Simulation summary

A beryllium-on-antimony substitution in α-antimony telluride was studied in DD-RSH-CAM, where its minimum Be–Te interatomic distance in charge state -1 equals 2.39 Å and its off-center displacement of Be (charge state -1) equals 1.04 Å.